Calculated properties

RbH3Cl4 (R-3c) was studied in DFT (r2SCAN), where its electron effective mass m$_{n}$* (density of states) equals 0.46 m0, its effective DOS N$_{c}$ (T = 300 K) equals 7.9e+18 per cm³, its gap to the next-higher conduction band equals 1.14 eV, its effective mass of holes equals 12 m0, its valence-band density-of-states effective mass equals 22 m0 and its hole effective density of states (Nv) at 300 K equals 2.5e+21 per cm³.